First-principles data

Crystal & Space group & Case & Theory & Remark & Binding energy (positive if they attract) [eV] \\
\hline
Mo & Im-3m & C-P pair (interstitial C and P on Mo's site), 108-site supercell, 3.54 Å apart, sharing 2 host neighbours, C beside 6 Mo & PBEsol on rescaled r²SCAN geometries & not checked against measurements; the interaction reaches far, so further shells and periodic images may matter & 0.117 \\